Computed values

crystal & space group & method & mean density of states in a window of roughly ±0.4 eV centred on EF [states/eV per atom] \\
\hline
monoclinic HfTi2Si3 & C2/c, no. 15 & DFT-HSE06 & 0.304 \\